First-principles data

Pt substituted at the Ta position in non-crystalline Ta4N5, mean of the per-site values by r2SCAN meta-GGA (remark: not checked against measurements; a learned potential made the glass; some hops don't start from their lowest state; some hops differ from the host atom's; sites were chosen for an easy hop of the host's atom) => binding energy to a neighbouring Ta vacancy (positive if they attract) -0.29 eV
HNEtMe adsorbed on Ru(0001), with a full layer of H in fcc hollows, non-dissociative adsorption, θ = 0.99 nm⁻² by r²SCAN+rVV10 => deformation energy of the surface 0.14 eV, deformation energy of the adsorbate 0.07 eV, interaction energy of the deformed adsorbate and surface -0.86 eV, nonlocal dispersion term of the adsorption energy -0.40 eV
gaseous MgF by ωB97M-V//PBE0-D3(BJ) => ground-state spin multiplicity 2
cassiterite (tin dioxide), In_Sn defect, defects of charge -1 at 1×10²⁰ cm⁻³, no scattering by free electrons or holes, mean over crystal directions by HSE06 (partly with r²SCAN force constants) + T-matrix and Boltzmann transport (remark: the same calculation in r2SCAN missed its lab check on dopants that give free carriers; the defect's scattering is probably a little low) => lattice thermal conductivity at 200 K 73.9 W/(m K), lattice thermal conductivity at 400 K 32.1 W/(m K), lattice thermal conductivity at 600 K 20.4 W/(m K)
amorphous indium zinc oxide with an atomic In:Zn ratio of 5:1, In atom (bonded to 5 O; to 6 O without the defect; 2.50 Å from the defect) at an O vacancy holding one H (charge +1; as H on metal; the missing O was bonded to 4 In; nearest metals In at 2.2 Å, In at 2.3 Å, In at 2.5 Å, In at 2.7 Å and Zn at 2.9 Å) by LAK on r²SCAN geometries (remark: such values missed their lab check, which had only other elements; a learned potential made the glass; the sign means little, as η is near 1) => quadrupole coupling C_Q of ¹¹⁵In -232 MHz
pseudomorphic Si0.75Ge0.25(001)-2×1 on the Si lattice (−1.0% strain), with co-adsorbed H on sites surrounding the reaction site, reaction SiHCl3(g) → SiHCl2* + Cl* (dissociative adsorption) at the two atoms of one dimer (bare Ge and bare Ge), cell cross-section 2.36 nm² parallel to the surface by transition-state theory on HSE06-D3(BJ)//r²SCAN+rVV10 (remark: r2SCAN+rVV10 missed its lab check on barriers; one random arrangement of the alloy) => log10 of the rate of crossing the barrier in s⁻¹ (from the gas at 1 Torr, per free site, 400 °C) 1.5, log10 of the rate of crossing the barrier in s⁻¹ (from the gas at 1 Torr, per free site, 600 °C) 1.5, log10 of the rate of crossing the barrier in s⁻¹ (from the gas at 1 Torr, per free site, 800 °C) 1.5, log10 of the rate of crossing the barrier in s⁻¹ (from the gas at 1 Torr, per free site, 1000 °C) 1.5, log10 of the rate constant of crossing the barrier in s⁻¹ (from the adsorbed state, 400 °C) 8.8, log10 of the rate constant of crossing the barrier in s⁻¹ (from the adsorbed state, 600 °C) 9.5
gaseous SnI3 by PBE0-D3(BJ) => Sn-I distance (centre to ligand) 2.709 Å, intrinsic atomic orbital charge on the central Sn 0.50 e, Bader charge on the central Sn 1.05 e
Cu(111): cyclo[CH2CH2CH2CH2CH2]* → cyclo[CH2CH2CH2CH2CH]* + H* by harmonic transition-state theory on RPBE//rev-vdW-DF2 => log10 of the backward rate constant in s⁻¹ (300 °C, per site at unit coverages) 9.7, log10 of the reaction probability per collision from the gas (300 °C) -20.4
amorphous phase of In-Ga-Zn-O with 2:1:2 cation stoichiometry, In atom (bonded to 6 O; 3.60 Å from the defect) at an O vacancy holding one H (charge -1; as H on metal; the missing O was bonded to 1 In, 1 Ga and 1 Zn; nearest metals Ga at 1.8 Å, Zn at 2.0 Å, In at 2.5 Å, Zn at 3.0 Å and Zn at 3.3 Å) by r2SCAN meta-GGA (remark: not checked against measurements; a learned potential made the glass; it may ionize in a larger cell; metals trap two of the electrons, and in HSE06 such forms are almost never as stable as charge +1; includes a lasting rearrangement of the glass; without the cell's charged background, about 0.2 eV higher per unit of positive charge; with the core hole its sign may differ) => initial-state In 1s binding-energy shift (relative to its element's mean in the defect-free film) -0.15 eV, initial-state In 1s binding-energy shift (relative to the same atom without the defect) -0.06 eV
gaseous MnMe(CO)3, name: tricarbonyl(methyl)manganese by B2GP-PLYP-D3(BJ)//ωB97X-D3(BJ) (remark: a ground state's spin is unsure) => electronic energy of the triplet relative to the singlet 0.86 eV, electronic energy of the quintet relative to the singlet 1.54 eV
Al (aluminum) (Fm-3m), cleavage through a sheet of Re on Al sites in the (111) plane, 3.63 Re atoms/nm² (1 per 4 primitive surface cells), charge-neutral supercell, cleaved between atomic layers 2.30 Å apart by RPBE on rescaled r²SCAN geometries (remark: not checked against measurements) => relaxed work of separation (both faces together) 1.862 J/m²
gas-phase dissociative ionization e⁻ + AlH(iBu) → AlH + iBu⁺ (rearranged) + 2 e⁻ by ωB97M-V//ωB97X-D3(BJ) (remark: not checked against measurements) => thermochemical threshold energy at 0 K 8.01 eV
amorphous Al2O3 with OH (rearranged, 3.6 HCl adsorbed per nm²), simulation cell with a 1.11 nm² cross-section parallel to the surface by r²SCAN+rVV10 (remark: a rebuilt layer, which a real surface needn't reach; from a provisional projection; one patch of a glass that a learned potential made) => mean Cl-Al ICOHP (added Cl bonded to 1 Al) -6.47 eV, mean Cl-Al bond order ICOBI (added Cl bonded to 1 Al) 0.73
4H-silicon carbide, Ag_Si defect, lowest formation energy configuration for each q by HSE06 hybrid DFT (remark: not checked against measurements) => transition level above valence band (+1/0) 0.39 eV, pressure coefficient of the transition level's height above the valence band (+1/0) 4 meV/GPa, pressure coefficient of the transition level's depth below the conduction band (+1/0) -2 meV/GPa
β-gallium oxide (C2/m), Sr_Ga defect, 4i lattice site, nearest-neighbour shell of 6 O atoms, mean separation 2.00 Å by r2SCAN meta-GGA => Bader charge of the Sr atom (defect charge -1) 1.57 e
Mo (Im-3m), jump of one solute Nb atom into a neighboring Mo vacancy, 2.73 Å jump with fractional vector 0.5, 0.5, 0.5 by DFT (PBEsol) (remark: not checked against measurements) => energy barrier 1.16 eV
amorphous phase of In-Ga-Zn-O with 3:1:1 cation stoichiometry, O atom (of a hydroxyl; neighbours Zn at 2.12 Å (which has 4 O), In at 2.22 Å (6 O), In at 2.23 Å (5 O); H at 0.975 Å; 0.97 Å from the defect) at interstitial H (charge +1; as a hydroxyl; nearest metals In at 2.5 Å, Zn at 2.6 Å, In at 2.8 Å, In at 2.8 Å and Zn at 2.8 Å) by HSE06 on r²SCAN geometries (remark: such values missed their lab check; a learned potential made the glass; includes a lasting rearrangement of the glass) => quadrupole coupling C_Q of ¹⁷O -5.95 MHz, field-gradient asymmetry η 0.23
amorphous InGaZnO4 (cooled at 3 K/ps), 24 Ga atoms, defect-free, quenched sample 3 by LAK on r²SCAN geometries (remark: such values missed their lab check; a learned potential made the glass) => mean size of the quadrupole coupling C_Q of ⁷¹Ga (over all) 14.9 MHz, mean size of the quadrupole coupling C_Q of ⁷¹Ga (over the 15 bonded to 4 O) 15.3 MHz, mean size of the quadrupole coupling C_Q of ⁷¹Ga (over the 9 bonded to 5 O) 14.3 MHz
transition state for the gas-phase protolysis reaction BBr3 + HI → BBr2I + HBr, on the singlet surface by ωB97X-D3(BJ) => magnitude of the imaginary frequency 882 cm-1, Br-I distance (additional bond between the two reactants) 3.27 Å, Br-I Mayer bond order (additional bond between the two reactants) 0.13, total Hirshfeld charge on the first reactant's atoms -0.15 e
β-molybdenum trichloride by RPBE//rev-vdW-DF2 (remark: not checked against measurements; open d shells are described poorly without a U) => energy of formation -0.81 eV/atom; vs expt.: MoCl3 (phase not stated): formation enthalpy = -92.5 kcal/mol (298 K)
gaseous Ni(PH3), name: (phosphine)nickel by r²SCAN-D4//ωB97X-D3(BJ) (remark: not checked against measurements) => adiabatic ionization energy 6.63 eV, anion vertical detachment energy 1.12 eV
hydroxylated (111) surface of MgO with a bridging OH coverage of 13.1 nm⁻², surface O atom (bonded to H and 3 Mg, and to Al of the adsorbate; donating an H bond to O; 0.3 Å above the adsorbate-free surface's top heavy atom) beside intact adsorbed AlMe3, surface concentration Γ = 1.09 nm⁻² by r²SCAN on r²SCAN+rVV10 geometries => Bader charge of O (ground state) -1.54 e, Bader charge of O (with the core hole, counting its charge) -0.96 e
t-phase HfO2 (space group P42/nmc) with 3.12 cation% La and 3.12 cation% Ta, stress-free, Hf30LaTaO64 SQS supercell, one configuration by r2SCAN meta-GGA (remark: not checked against measurements; the tetragonal cell is distorted, and is tetragonal only on average) => shortest edge of the pseudocubic cell 5.089 Å, middle edge of the pseudocubic cell 5.091 Å, longest edge of the pseudocubic cell 5.218 Å
dissociation of gaseous AsBr into As and Br atoms by r²SCAN-D4//ωB97X-D3(BJ) (remark: not checked against measurements) => bond dissociation energy at 0 K 2.81 eV
the reaction CO* → C* + O* on Ir(111) precovered with 3.9 CH per nm², 1.03 nm² cell by optB88-vdW//rev-vdW-DF2 (remark: not checked against measurements) => reaction energy (each species adsorbed separately) 1.78 eV
zinc-blende aluminum arsenide (F-43m), Cu_Al defect by DD-RSH-CAM (remark: a further charge may be stable; this method missed its lab check) => highest stable charge 0.00 e, lowest stable charge -2 e
WOI2* dissociation to WI2* + O* at the (110) surface of tungsten by harmonic transition-state theory on r²SCAN+rVV10//rev-vdW-DF2 (remark: the same calculation in rev-vdW-DF2 missed its lab check on barriers; further bonds break past the saddle) => log10 of the forward rate constant in s⁻¹ (200 °C) 4.9, log10 of the forward rate constant in s⁻¹ (300 °C) 6.2, log10 of the forward rate constant in s⁻¹ (400 °C) 7.0
short-circuited Pd(111)/wurtzite GaN(0001)/Pd(111) capacitor, 8 cation planes thick, fcc Pd strained to fit the film, abrupt single-domain model, at the interface that the polarization points toward by r²SCAN+rVV10 (remark: not checked against measurements) => areal density of contacts from the film's Ga to the electrode's Pd 26.6 per nm², shortest length of contacts from the film's Ga to the electrode's Pd 2.42 Å, mean length of contacts from the film's Ga to the electrode's Pd 2.65 Å
a single Mo adatom on graphene by transition-state theory on PBEsol with r²SCAN+rVV10's prefactor (remark: the same calculation in r2SCAN+rVV10 missed its lab check on barriers; assumes that the spin changes freely along the path; functionals disagree on its spin) => rate per path of hopping in the easiest direction (25 °C) 26000 s⁻¹, rate per path of hopping in the easiest direction (100 °C) 740000 s⁻¹, rate per path of hopping in the easiest direction (250 °C) 3.4e+07 s⁻¹, rate per path of hopping in the easiest direction (400 °C) 2.9e+08 s⁻¹
pair of neutral Lu and Os atoms in vacuum, lowest state identified, atoms colliding head-on, vs. initial relative kinetic energy by scalar-relativistic CCSD(T) (remark: not checked against measurements; lacks spin-orbit coupling, which matters here; less sure, as one determinant describes the pair poorly) => distance of closest approach (at 1 eV) 1.789 Å, distance of closest approach (at 3 eV) 1.721 Å
molecule of O2 occupying an interstice in an amorphous oxide of In and Ga in the atomic ratio 1:5, next to a void, where at charge 0 it settles as triplet-state O2, both O atoms lacking metal bonds, Fermi level at the bottom of the conduction band, O2 gas as the reference state by HSE06 hybrid DFT (remark: a learned potential made the glass; not checked against measurements, and a related check on crystals missed; without dispersion; one site in one model) => formation energy (charge 0) 1.22 eV
threefold-coordinated C atom with one dangling bond and three Si neighbours, near the interface between SiO2 and the polar (0001) and (000-1) faces of 4H-SiC (model no. 4), 1.0 Å into the 4H-SiC from its (000-1) carbon-face interface with SiO2 (interface 2) by TASK (remark: one site in one model; the same calculation in HSE06 failed its lab check) => transition level above valence band of 4H-SiC (0/-1) 1.26 eV